Ag1 In1 Si1 Te4 in #82, temperature: 900, carriers: electrons, doping: 19 by r2SCAN => longitudinal elastic modulus (AMSET input) 52 GPa
Mg2 Mo1 N3 in #63 by r2SCAN => average volume per atom 11.7 Å^3/atom
Ca5 Rh1 Sm2 in #12 by r2SCAN => D_calc 3.30 g/cc, signed distance to the hull of all other phases (positive above) 32 meV per atom, DOS(EF) 0.91 per eV per atom
Al1 C1 N1 Si1 (10-13) in #156 by r²SCAN+rVV10 (remark: may be polar) => surface energy 3.27 J m⁻²